DFT results

compound	symmetry	system	experiment	theory	remark	result
CaWO4	C2/c	Zr substituting for Ca, 1 in 4	-	HSE06 hybrid DFT	doubtful: it includes the strain energy of another functional's geometry	substitution energy 2.00 eV
Mg2HgZn3Te6	P3m1	neutral antisite Zn on the Mg sublattice (site 2 of 2), supercell size: 36 atoms, reference: pure elements	-	r²SCAN+rVV10	-	E_f 0.96 eV
ZrAl2Si	I4/mmm	(100) slab, 3.8 Å thick	-	r²SCAN+rVV10	doubtful	WF 4.49 eV
RuNiCu2	R3m	-	-	SOGGA	-	DOS within ~0.2 eV of EF 0.941 states/eV per atom; average vF 3.365 10⁵ m/s
TiVMoCo	F-43m	-	-	DFT (PBEsol)	-	ν_VRH 0.299; longitudinal sound velocity vl (polycrystalline) 6.626 km/s; aggregate shear-wave velocity VS 3.546 km/s; elastic-constant Debye temperature TD 498.8 K
Pd7Ag6	R-3m	-	-	DFT (PBEsol)	without LO-TO splitting	highest Γ-point phonon frequency 309 cm⁻¹
TiMo2Pt	P4_2/mmc	neutral Mo vacancy, calculated in a cell of 32 atoms	-	DFT (PBEsol)	-	DOS within ~0.4 eV of EF 1.085 states/eV per atom
Cd4SiSe6	Cc	P replacing Se (site 2 of 6), on 1 of 24 sublattice sites	undoped Cd4SiSe6 (Cc): band gap 1.74 eV (single crystal, direct, photocurrent quantum yield spectra)	HSE06 hybrid DFT	-	calculated largest gap near EF 1.293 eV; calculated E_gap (HOMO-LUMO) 0.000 eV